Computed values

Crystal, Symmetry, Case, experiment, Functional, Remark, Result
Sr4AgLi3As4, I-42m, -, -, r²SCAN, -, energy of formation -1.13 eV/atom
Mg4CsAs3, P4/mmm, -, -, GGA-PBEsol, -, elastic constant C13 11.20 GPa; elastic constant C33 39.95 GPa; elastic constant C44 11.34 GPa; Poisson's ratio (Hill average) 0.226; longitudinal speed of sound in a polycrystal 3.892 km/s; transverse speed of sound in a polycrystal 2.317 km/s
Sr2GeO4, I4/mmm, -, -, PBEsol+D3(BJ), doubtful: it includes the strain energy of another functional's geometry, energy of formation -2.66 eV/atom
ordered Ta0.5Nb0.5, Fd-3m, -, -, GGA-PBEsol, -, lowest optical phonon at the zone centre (negative if imaginary) 145.6 cm⁻¹
GeBi2SeTe3, R3m, -, -, r2SCAN+rVV10, -, volume 31.2 Å³/atom
Sn2VTa, I4mm, -, -, PET-OMAD-S (machine-learned potential), without LO-TO splitting, top optical phonon 235 cm-1
Sr2RaSe3, P-3m1, "biaxial ε∥ = +1%, (11-20) plane", -, GGA-PBEsol, without LO-TO splitting, top optical phonon 174 cm-1
ScRbF2BrCl, I4/mmm, -, -, r2SCAN+D3(BJ), -, energy of formation -3.18 eV/atom
Ga3BP3Sb, Amm2, -, -, r²SCAN, doubtful, mean electron mass 0.30 m_e
scheelite WSrO4, I4_1/a, -0.8% uniaxial deformation along [110], "unstrained WSrO4 (scheelite, I41/a): a = 5.417, c = 11.951 Å, density = 6.35 g/cm³ (calculated from X-ray cell)", r²SCAN, -, lattice constant c 11.96 Å; density 6.351 g/cm³; mean distance to the nearest neighbour 1.917 Å; shortest distance from Sr to its first shell of neighbours 2.577 Å; longest distance from Sr to its first shell of neighbours 2.620 Å; mean transverse strain 0.242 %
Y2SbTe, R3m, -, -, optB88-vdW, -, density of states within about 0.2 eV of the Fermi level 0.637 states/eV per atom; mean Fermi velocity 3.330 10⁵ m/s
ordered In0.75Ga0.25As, P-4m2, -, -, vdW-DF2, -, volume 30.8 Å³/atom
Al2IrV, P4/mmm, -, -, r²SCAN, -, "resistivity times mean free path, ρλ (in the basal plane) 7.965 10⁻¹⁶ Ω m²; resistivity times mean free path, ρλ (along c) 21.63 10⁻¹⁶ Ω m²"
GaCuSc2, P4/mmm, -, -, PET-OMAD-S (machine-learned potential), -, shear modulus (Hill average) 41.70 GPa; Young's modulus (Hill average) 107.5 GPa; elastic constant C11 153.7 GPa; elastic constant C12 27.22 GPa; elastic constant C13 71.11 GPa; elastic constant C33 115.7 GPa
Ti2N2O, I4/mmm, with the lattice vectors of Zr2N2O, -, r²SCAN, without LO-TO splitting, top optical phonon 480 cm-1
Ta3NbHf2C6, P3m1, on the lattice of Ta3NbTi2C6, -, HSE, -, density of states within about 0.4 eV of the Fermi level 0.220 states/eV per atom
AlCuRhTi, F-43m, -, -, MS-B86bl, -, density of states within about 0.2 eV of the Fermi level 0.736 states/eV per atom; mean Fermi velocity 3.169 10⁵ m/s
Ga3InP2Sb2, R3m, with the lattice vectors of InGa3As2Sb2, -, r²SCAN, without LO-TO splitting, top optical phonon 337 cm-1
Hg4S2SeTe, I-42m, -, -, GGA-PBEsol, -, bulk modulus 52 GPa
Y2NiAg, Amm2, -, -, MACE-MPA-0 (machine-learned potential), without LO-TO splitting, top optical phonon 167 cm-1
MnSrCs2I2Br4, I4/mmm, -, -, r2SCAN+rVV10, -, net moment 0.50 μB/atom
ZrTi4N4, I4/m, "biaxial ε∥ = -3%, (001) plane", -, MACE-MPA-0 (machine-learned potential), -, "energy relative to the unstrained cell 34.16 meV/atom; mean in-plane stress, positive in tension -17.41 GPa"
Ti5Mo, P-3m1, -, -, r²SCAN, -, "density of states within about 0.2 eV of the Fermi level 1.807 states/eV per atom; Drude plasma energy (mean over directions) 3.917 eV; Drude plasma energy (in the basal plane) 3.837 eV; Drude plasma energy (along c) 4.072 eV; resistivity times mean free path, ρλ (mean over directions) 8.127 10⁻¹⁶ Ω m²; resistivity times mean free path, ρλ (in the basal plane) 8.555 10⁻¹⁶ Ω m²"
RhAuCu4, F-43m, -, -, PET-MAD-S 1.6 (machine-learned potential), -, longitudinal speed of sound in a polycrystal 4.369 km/s; transverse speed of sound in a polycrystal 2.180 km/s; elastic Debye temperature 311.2 K